## B2Mo3 [P4/mbm, tetragonal], Cr-for-Mo substitution (12-fold site), 1-in-18 replacement
r2SCAN results
a: 5.980 Å
c: 3.138 Å
mean dopant–neighbour distance over the 12 closest atoms: 2.583 Å
volume change per atom: -1.232 %

## CrMnSiV(110) surface [F-43m, cubic], 6.0 Å thick layer
PBEsol results
remark: doubtful
electron work function: 4.72 eV